{"formula": "NiB (111) surface", "sg": "Cmcm", "xc": "RPBE", "E_ads of OH (RPBE) [eV]": -0.63}
{"formula": "U₂Co₆Al₁₉ (110) surface", "sg": "C2/m", "xc": "RPBE", "E_ads of OH (RPBE) [eV]": -1.91, "energy of chlorine adsorption with the revised Perdew–Burke–Ernzerhof (RPBE) functional [eV]": -2.38, "RPBE ΔΔE_ads (Cl − OH) [eV]": -0.47}
{"formula": "HfCu₄In (0001) surface", "sg": "P-6m2", "xc": "RPBE", "E_ads of OH (RPBE) [eV]": -0.46, "energy of chlorine adsorption with the revised Perdew–Burke–Ernzerhof (RPBE) functional [eV]": -1.33, "RPBE ΔΔE_ads (Cl − OH) [eV]": -0.87}